Formula, Symmetry, Functional, Remark, Result
hexagonal Ge2Nb2N5, "P6_3/mmc, No. 194", DFT-r2SCAN, the magnetic order is undecided, maximum local magnetic moment 0.16 μB; volume magnetization μ_0M 0.09 T; magnitude of the spin polarisation of the Fermi-level density of states 84 %
orthorhombic strontium magnesium oxide SrMg2O3, "Immm, No. 71", r²SCAN0, -, computed E_g 6.27 eV